First-principles data

- zincblende cadmium telluride(110) surface, 16.1 Å film: PBE0@PBE electron affinity 3.47 eV; vs experiment: CdTe (F-43m): electron affinity 4.28 eV (p-type)